{"compound": "Zr3C", "space_group": "Fddd", "method": "r2SCAN", "calculated band gap [eV]": 0.00}
{"compound": "Ga3Se4", "space_group": "Cc", "method": "r2SCAN+rVV10", "calculated band gap [eV]": 1.73}
{"compound": "VTcO4", "space_group": "I41md", "method": "HSE06", "calculated band gap [eV]": 1.30}
{"compound": "CoTa2O7", "space_group": "C2/m", "method": "r2SCAN+U+rVV10", "calculated band gap [eV]": 1.68}